[HSE06 hybrid DFT] Ge dangling bond backed by two Si and one Ge near the interface of SiO2 on relaxed Si0.25Ge0.75(001), 1.4 Å into the Si0.25Ge0.75 from interface 1, total charge +1, reaction: Ge-H + H on an anion → bare Ge + H2 (remark: one path at one site in one model; this method missed its lab check): energy of the transition structure minus the summed energies of a lone neutral dangling bond, a gas-phase H2 molecule and a hole at the Si0.25Ge0.75 VB maximum = 0.59 eV, final-state energy minus the summed energies of the lone neutral dangling bond, gas-phase H2 and a hole at the Si0.25Ge0.75 valence band edge = 0.17 eV